Calculated properties

| formula | symmetry | case | method | remark | result |
|---|---|---|---|---|---|
| Ga vacancy point defect near the junction of GaN(0001) and Al$_{0.5}$Ga$_{0.5}$N lattice-coherent with it in the plane | - | 4.1 Å into Al$_{0.5}$Ga$_{0.5}$N from interface 1, Ga-face (0001) GaN against Al$_{0.5}$Ga$_{0.5}$N, site bonded to 4 N | HSE06 hybrid DFT | one site in one model; the defect moves or rebonds away from this site; not converged with the cell's size; this method missed its lab check | vertical charge transition level above the GaN VBM (charge +4 → +3) 0.81 eV; Franck-Condon relaxation energy in charge state +3 after the vertical transition from +4 0.76 eV; 1D configuration coordinate offset ΔQ, charge states +4/+3 1.8 amu^½ Å |
| non-crystalline Ga-Zn oxide of metal composition Ga:Zn = 2:1 | - | Ga atom (bonded to 4 O; 3.30 Å from the defect) at an O vacancy with one H 3.4 Å away (charge +1; as H on metal; the missing O was bonded to 2 Ga and 1 Zn; the metals nearest to the vacant site are Ga at 1.7 Å, Ga at 2.0 Å, Zn at 2.1 Å, Ga at 3.3 Å and Zn at 3.4 Å) | LAK on r²SCAN geometries | such values missed their lab check; a learned potential made the glass; the sign means little, as η is near 1 | quadrupole interaction constant C_Q of the ⁷¹Ga nucleus 16.7 MHz |
| amorphous In-Ga-Zn oxide (In:Ga:Zn = 4:1:1) | - | O atom (bonded to 1 In, 1 Ga and 2 Zn; to 1 In, 1 Ga and 1 Zn without the defect; 3.07 Å from the defect) at interstitial H (charge -1; as a hydroxyl; nearest metals Zn at 2.4 Å, In at 2.6 Å, In at 2.7 Å, In at 3.0 Å and In at 3.3 Å) | r2SCAN meta-GGA | such values missed their lab check; a learned potential made the glass; metals trap two of the electrons, and in HSE06 such forms are almost never as stable as charge +1; includes a lasting rearrangement of the glass | ¹⁷O quadrupole coupling constant (C_Q) -2.92 MHz; electric-field-gradient (EFG) asymmetry η 0.34 |
| Cu$_{2}$Al$_{3}$ | P$\bar{3}$m1 | freestanding 0.5 nm thick membrane with (0001) surface orientation, made, 5 atomic layers, Al termination top and bottom, bulk-truncated d$_{12}$(Al–Cu) = 0.95 Å | RPBE on rescaled r²SCAN geometries | not checked against measurements | energy per atom relative to the bulk crystal at 0 K 0.377 eV atom⁻¹; energy relative to bulk, normalised to the nominal surface area (T = 0 K) 1.00 J m⁻² |
| Br-covered (7.7 per nm²) rearranged C54-TiSi$_{2}$(001), starting from the bare surface | - | surface area of 1.57 nm² per cell | r²SCAN+rVV10 | a rebuilt layer, which a real surface needn't reach | work function 5.40 eV; work function change relative to the unmodified surface 0.90 eV |
| AlAs | - | Cr$_{Al}$, spin state with total moment 3 μB for defect charge 0 and 4 μB for defect charge -1 | HSE06 hybrid DFT | such barriers missed their lab check, and real ones can be far lower | activation barrier for capture of an electron at charge 0, Marcus model 1.10 eV; Marcus-theory energy barrier to hole capture, initial charge -1 0.84 eV |
| Ru(0001) surface with a 1/4 ML p(2×2) oxygen adlayer in hcp hollow sites | - | N atom (in C8H20N2Si; bonded to H, C and Si, and to Ru of the surface) of reacted SiH2(NHtBu)2 (split into C8H20N2Si (on O and Ru) and 2 × H (on Ru)), at a coverage of 0.57/nm² | r²SCAN ΔSCF on r²SCAN+rVV10 geometries | its lab check passed, but had no case like this; other products may be lower | N 1s binding energy (referenced to the Fermi level, calibrated to one measured line) 398.28 eV |
| ZnO | P6$_{3}$mc | wurtzite phase, tensile loading along [2$\bar{1}$$\bar{1}$0] at a fixed pressure of −2 GPa, remaining stresses relaxed, stress and strain measured from the hydrostatically loaded crystal | DFT (PBEsol) | - | Cauchy stress at 1% tensile strain 1.19 GPa; Cauchy stress at 2.5% tensile strain 2.94 GPa; Cauchy stress at 5% tensile strain 5.86 GPa; Cauchy stress at 7.5% tensile strain 8.61 GPa; Cauchy stress at 10% tensile strain 11.3 GPa; Cauchy stress at 12.5% tensile strain 13.7 GPa |
| reaction of Si(CH$_{3}$)$_{4}$ with CH$_{3}$SH to form Si(CH$_{3}$)$_{3}$(SCH$_{3}$) and CH$_{4}$ in the gas phase | - | - | r²SCAN-D4//ωB97X-D3(BJ) | - | reaction enthalpy ΔH$_{r}$ (298 K) -67.8 kJ mol⁻¹ |
| isolated Ti adatom on free-standing 1H-phase monolayer MoS$_{2}$ with one S vacancy in the top surface, strained biaxially by +2% (tensile) | - | - | RPBE on r²SCAN+rVV10 geometries | not checked against measurements; assumes that the spin changes freely | through-sheet diffusion barrier from above, starting at the landing site 3.91 eV; E$_{a}$ for penetration of the sheet from below, from the landing site 1.84 eV |
| gas-phase ligand exchange Hf(N(CH3)2)3Cp + AlH3 → HfH(N(CH3)2)3 + AlH2Cp | - | - | ωB97M-V//ωB97X-D3(BJ) | - | Eckart transmission coefficient for the highest-energy transition state at 100 °C 1; Eckart transmission coefficient for the highest-energy transition state at 200 °C 1; Eckart transmission coefficient for the highest-energy transition state at 300 °C 1; Eckart transmission coefficient for the highest-energy transition state at 400 °C 1 |
| unsupported (001) nanosheet comprising 4 cationic layers of orthorhombic Pca21-HfO$_{2}$ | - | polar axis: c, supercell: 1×2, negative-to-positive face transfer: 1 O²⁻ per 52 Å² | r²SCAN+rVV10 | not checked against measurements; it may have no barrier to the lower form; only metastable | surface energy γ (mean of both faces) 2.35 J m⁻²; ΔE vs. bulk monoclinic (P21/c) 1003.3 meV per cation; ΔE above the lowest-energy configuration found for the same film 174 meV per cation; ΔE$_{vac}$ (P+ surface minus P− surface) -0.89 eV |
| heavily doped AlAs (F-43m) with 1.56% substitution of Al by Be ([Be] = 3.4×10²⁰ cm⁻³) | - | neutral dopants in a periodic supercell, undoped r2SCAN lattice parameters, without SOC | LAK on r²SCAN geometries | not checked against measurements | Fermi level position below the VBM in a rigid-band model of the undoped host with the same number of holes 0.092 eV; rigid-band density of states at the Fermi level of the undoped host at the same hole concentration 5.5e+21 per eV per cm³ |
| heavily antimony-doped ZnTe (F-43m, 1.1×10²¹ dopant atoms/cm³ on 6.25% of the tellurium sites) | - | periodic doping, neutral charge state, lattice vectors held at pristine r2SCAN+rVV10 values, SOC off | HSE06 on r²SCAN geometries | not checked against measurements | E$_{VBM}$ − E$_{F}$ 0.206 eV; CBM position above E$_{F}$ 2.347 eV |
| AlN | - | As$_{Al}$, spin state with total moment 0 μB for defect charge 0 and 1 μB for defect charge -1 | r2SCAN meta-GGA | one charge is never the lowest (negative U); the carrier changes its orbital on the way; from an extrapolated curve; such barriers missed their lab check, and real ones can be far lower | classical electron capture barrier at charge 0 from the configuration coordinate diagram 0.08 eV |
| non-crystalline In-Ga oxide of metal composition In:Ga = 2:1 | - | In atom (neighbours O at 2.11, 2.12, 2.17, 2.19, 2.21 and 2.25 Å; nearest metal In at 3.05 Å; 3.69 Å from the defect) at an O vacancy (charge +2; the missing O was bonded to 2 In and 2 Ga; nearest metals In at 1.8 Å, Ga at 2.1 Å, In at 2.2 Å, Ga at 2.6 Å and Ga at 3.4 Å) | LAK on r²SCAN geometries | such values missed their lab check, which had only other elements; a learned potential made the glass; includes a lasting rearrangement of the glass | ¹¹⁵In nuclear quadrupole coupling constant (C_Q) 71 MHz; electric-field-gradient (EFG) asymmetry η 0.88 |
| θ-Al$_{2}$O$_{3}$ | - | F$_{O}$–N$_{O}$ center, charge +1, spin 1/2, on the O site with 3 Al at a mean 1.83 Å and the O site with 3 Al at a mean 1.79 Å, about C1 symmetry, nucleus: O with 3 Al at 1.76 to 1.90 Å, 2.62 Å from the atom with the most spin | DD-PBE0 on HSE06 geometries | - | isotropic hyperfine interaction with the oxygen-17 nucleus -22.8 MHz; ¹⁷O anisotropic hfi parameter (A∥ − a)/2 -9.05 MHz; oxygen-17 quadrupole coupling constant (QCC) 3.10 MHz; spin-up minus spin-down electron count in the atom's Voronoi cell 0.051 electrons |
| bilayer of boron phosphide on WSSe (S-W-Se from the bottom) in AbA Bc stacking | - | bottom-up stacking notation, uppercase anions, strained into a commensurate 1×1 cell | rev-vdW-DF2 | not checked against measurements; sensitive to the choice of valence shells | interlayer distance between facing atomic planes 3.353 Å |
| perovskite-phase LaLuO$_{3}$ | - | (110) thin film at a biaxial misfit strain of +2%, Pnma symmetry, a ≤ b in pseudocubic notation, single-domain state at 0 K, mechanically clamped | DFT (PBEsol) | not checked against measurements | mean static dielectric constant ε$_{0}$ 30.9; total (electronic + ionic) out-of-plane dielectric constant 29.6; zero-frequency relative permittivity along a 28.1; static dielectric tensor component ε$_{bb}$ 28.1; c-axis static dielectric constant 36.4 |
| chlorine-passivated Ge(100)-2×1 surface with a single Cl on every dimer atom | - | O atom (in O4Ru; bonded to Ru, and to Ge of the surface; one of 2 alike) of reacted RuO4 (inserted into a surface bond), at a coverage of 0.78/nm² | HSE06 ΔSCF on r²SCAN+rVV10 geometries | its lab check passed, but had no case like this; other products may be lower; less sure, as electrons probably drifted into a level that the hole pulls down | BE(O 1s) relative to E$_{vac}$ of the surface prior to adsorption (single-line experimental calibration) 535.95 eV |
| antipolar orthorhombic (Pbca) ZrO2 with La on 6.25% of the cation sites and Mo on 3.12% of the cation sites | - | stress-free, one quasi-random Zr29La2MoO64 cell | r²SCAN+rVV10 | not checked against measurements | total energy difference with respect to the polar Pca2_1 polymorph -13.5 meV per formula unit |
| the reaction HCOOH* → CHOH* + O* on Rh(111) precovered with 2.5 Me-amd per nm² | - | 1.57 nm² cell, Me-amd: N,N'-dimethylacetamidinate | rev-vdW-DF2 | this method missed its lab check on clean surfaces' barriers; the barrier may be too high, as the path starts above the reactants' lowest state; the clean surface's value is doubtful; the clean surface's cell may differ in width | change in apparent activation energy relative to the clean surface, both measured from the gas phase -0.12 eV |
| a-In-Zn-O (In:Zn = 2:1) containing an O_i defect | - | at a site where it rests at charge 0 as a peroxide ion, with O bonded to In at 2.16 Å, In at 2.36 Å, In at 2.43 Å, In at 2.57 Å, and O bonded to In at 2.20 Å, In at 2.31 Å | DD-PBE0 | a learned potential made the glass; not checked against measurements, and a related check on crystals missed; a single hole may be bound too weakly; one site in one model; includes a lasting rearrangement of the glass; a lower form of another sort isn't counted | effective correlation energy U_eff -0.92 eV |
| amorphous In-Ga-Zn oxide (In:Ga:Zn = 10:1:1) | - | In atom (bonded to 5 O; 3.38 Å from the defect) at interstitial H (charge -1; as a hydroxyl; nearest metals In at 2.6 Å, In at 2.6 Å, In at 2.8 Å, In at 2.9 Å and Zn at 2.9 Å) | r2SCAN meta-GGA | such values missed their lab check, which had only other elements; a learned potential made the glass; metals trap two of the electrons, and in HSE06 such forms are almost never as stable as charge +1; includes a lasting rearrangement of the glass | ¹¹⁵In nuclear quadrupole coupling constant (C_Q) -138 MHz; electric-field-gradient (EFG) asymmetry η 0.80 |
| a free-standing (10-10) film of 6 cation layers cut from wurtzite (P63mc) AlN | - | 3×2 cell, bare, doped with 1 Ga for Al per 92 Å² cell, dopants in the outermost cation layer | r²SCAN+rVV10 | this method missed its lab check | segregation energy per Ga atom from the film center, negative if favored -0.337 eV per Ga |
| Zn at the Σ9 (114)[1-10] symmetric tilt grain boundary in fcc Ir | - | substituting for Ir, 3.19 solute atoms per nm² | PBEsol + spin-orbit coupling + Landauer transport | the same calculation in r2SCAN missed its lab check on pure metals' clean boundaries; a lower structure may exist; may not be converged | ΔRA relative to the clean boundary 0.096 fΩ m²; RA product 0.680 fΩ m²; average reflection probability R 57.0 %; areal Landauer conductance 0.8378 ×10¹⁵ S/m² |
| polar orthorhombic (Pca21) HfO2 with N on 3.12% of the anion sites and compensating vacancies on 1.56% of the O sites | - | (111) film at 0% biaxial strain, Hf32O61N2 cell, uniform polarization reversal with oxygen crossing the cation planes, through Pbcm | r²SCAN+rVV10 | - | anion switching displacement relative to the cations (mean) 0.700 Å; average effective charge carried by an anion during switching -2.04 e |
| the reaction Hf(NH3)F* → Hf(NH2)F* + H* on Hf/N-terminated HfN(100) | - | - | harmonic transition-state theory on r²SCAN+rVV10//rev-vdW-DF2 | the same calculation in rev-vdW-DF2 missed its lab check on barriers; the barrier may be too low, as DFT didn't follow the whole path | log10 k$_{fwd}$ (s⁻¹) at 200 °C 12.4; log10 k$_{fwd}$ (s⁻¹) at 300 °C 12.4; log10 k$_{fwd}$ (s⁻¹) at 400 °C 12.4; log10(k$_{rev}$/s⁻¹) at 300 °C, per site at unit coverages -6.0 |
| β-Si$_{3}$N$_{4}$ | - | Al$_{Si}$–C$_{Si}$ center, total magnetization (μB): 1 for q = 0, 0 for q = -1, metastable minimum for q = 0 | HSE06 hybrid DFT | from an extrapolated curve; such barriers missed their lab check, and real ones can be far lower | hole capture barrier E$_{b}$ (classical, CCD, initial charge state q = -1) 0.00 eV; Marcus-theory energy barrier to hole capture, initial charge -1 0.00 eV |
| heavily doped AlSb (F-43m) with 1.56% substitution of Sb by Ge ([Ge] = 2.7×10²⁰ cm⁻³) | - | periodic doping, neutral charge state, lattice vectors held at pristine r2SCAN+rVV10 values, SOC off | LAK on r²SCAN geometries | not checked against measurements | E$_{VBM}$ − E$_{F}$ 0.113 eV; CBM position above E$_{F}$ 1.735 eV |
| non-crystalline In-Zn oxide of metal composition In:Zn = 1:2 | - | O atom (bonded to 1 In and 3 Zn at 1.99 to 2.30 Å), defect-free, melt-quenched sample 6 | HSE06 on r²SCAN geometries | such values missed their lab check; a learned potential made the glass | ¹⁷O quadrupole coupling constant (C_Q) -2.29 MHz |
| hydroxylated m-ZrO$_{2}$($\bar{1}$11) slab with 4.5 bridge-bonded OH per nm² of surface | - | C atom (in C4H12HfN2; bonded to 3 H and N; one of 4 alike) of the adsorbed product of the step O-H* + O-Hf(NMe2)3* → (O)2Hf(NMe2)2* + HNMe2 (earlier: Hf(NMe2)4 binds at O-H and loses NMe2 as HNMe2), at a coverage of 0.75/nm² | r²SCAN+rVV10 | the product may have lower forms | shortest C–H bond length 1.09 Å; longest C-H bond distance 1.10 Å; carbon–nitrogen bond length 1.45 Å; height relative to the topmost heavy atom of the surface before adsorption 2.5 Å |